TiFeSi2 (Pbam) by r2SCAN => interband ε2 (0.5 eV) 76, interband ε2 (0.75 eV) 42, interband ε2 (1 eV) 32, interband ε2 (1.25 eV) 25, interband ε2 (1.5 eV) 23, interband ε2 (2 eV) 19
MnIn$_2$SnCl$_6$ (R$\bar{3}$) by r2SCAN+U+rVV10 shifted to the HSE06 gap => refractive index at 589 nm (across c) 2.22, refractive index at 589 nm (along c) 2.17
Sc$_2$WCo$_5$B$_2$ (P4/mbm) by r2SCAN => states at the Fermi level 0.34 per eV per atom
CaV4O9 (P4/n) by HSE06 => sizes of the largest moments within atomic spheres (V) 0.70 μB
Ru$_3$S$_8$ (R$\bar{3}$) by r2SCAN => absorption of a small sphere in water (400 to 700 nm) 5.8 μm²/μm³, absorption of a small sphere in water (700 to 1350 nm) 3.8 μm²/μm³
MgAl$_2$Te$_4$ (I$\bar{4}$) by r2SCAN+rVV10 => mean Bader charge (Mg) 1.60 e, mean Bader charge (Al) 1.99 e, mean Bader charge (Te) -1.40 e
Rb2DyYS4 (P2/m) by r2SCAN+rVV10 (remark: 4f levels left out) => energy above hull 0.0 meV/atom, density 4.25 g/cm³
C$_5$H$_{14}$N$_2$O$_7$Se$_2$V (P2$_1$) by r2SCAN+rVV10 => magnetisation 0.040 T
CaMgPuN$_3$ (P2$_1$/m) by r2SCAN => states at Fermi level with spin-orbit coupling 0.17 per eV per atom
Na$_3$(CO$_3$)$_2$ (Pnnm) by r2SCAN => spin polarisation of current -100 %
CaCuO$_2$ (Cmmm) by HSE06 => sizes of the largest moments within atomic spheres (Cu) 0.68 μB; vs observed: CaCuO2 (P4/mmm): ordered moment 0.51 μB (for Cu)
Mn2SnF8 (C2/m) by r2SCAN+U => mean Bader charge (Mn) 1.69 e, mean Bader charge (Sn) 2.86 e, mean Bader charge (F) -0.78 e
RbBCl$_3$ (Pnnm) by r2SCAN+rVV10 shifted to the HSE06 gap => refractive index at 589 nm (along a) 1.69, refractive index at 589 nm (along b) 1.72, refractive index at 589 nm (along c) 1.74
MgRh$_5$ (Cmmm) by r2SCAN => resistivity times mean free path along worst axis 13.1 ×10⁻¹⁶ Ω m²
ZnAl$_2$Te$_2$Se$_2$ (P1) by r2SCAN + spin-orbit coupling => valence spin splitting 0.00 meV, valence spin splitting coefficient α 0.06 eV Å, conduction spin splitting 0.00 meV, conduction spin splitting coefficient α 0.14 eV Å
Tl$_6$MgBr$_8$ (Fm$\bar{3}$m) by r2SCAN+rVV10 => nearest neighbours (Mg–Br) 2.72 Å, nearest neighbours (Tl–Br) 3.26 Å
Ag3Se2 (C2/m) by r2SCAN => reflectance (450 nm) 34 %, reflectance (550 nm) 33 %, reflectance (633 nm) 30 %, reflectance (650 nm) 29 %
TiTaNiAu (P4mm) by r2SCAN => interband ε2 (3 eV) 19, interband ε2 (5 eV) 9.0
HfTiNi$_2$Cu$_2$Ga$_2$ (P$\bar{4}$m2) by r2SCAN => mean interband ε2 from 800 to 2500 nm 31
Ba$_6$Sc$_2$Ga$_4$O$_{15}$ (P2/c) by r2SCAN => energy above hull 3 meV/atom, cohesive energy 5.63 eV/atom, density 5.71 g/cm³
Ta$_2$O$_5$ (P2/m) by r2SCAN + spin-orbit coupling => valence spin splitting 0.00 meV, valence spin splitting coefficient α 0.00 eV Å, conduction spin splitting 0.00 meV, conduction spin splitting coefficient α 0.00 eV Å
Mg6RhIr (Pmm2) by r2SCAN (remark: metallic, and in good metals electrons carry most of the heat) => bulk over shear modulus 3.06, longitudinal sound speed 4.71 km/s, transverse sound speed 2.25 km/s, mean sound speed 2.53 km/s, Debye temperature 292 K, minimum lattice thermal conductivity 0.77 W/(m K)
Na$_2$(NH$_3$)H$_2$ (Cm) by HSE06 => calculated least direct gap 4.83 eV, calculated band gap with spin-orbit coupling 4.25 eV
RaLa2Mn2O7 (I4/mmm) by r2SCAN+U => electrons per atom (filled shells, O 2p) 5.0, band centre from the Fermi level (filled shells, O 2p) -3.66 eV